Calculated properties

| compound | symmetry | theory | remark | result |
|---|---|---|---|---|
| tetragonal BeCdSnO4 | P-42c | PBEsol | - | hole mass (harmonic mean over directions) 1.349 m_e; energy relative to the I-4 order 30.23 meV/atom |
| trigonal InGaAlN3 | P3m1 | SCAN | doubtful | hole mass (harmonic mean over directions) 0.449 m_e |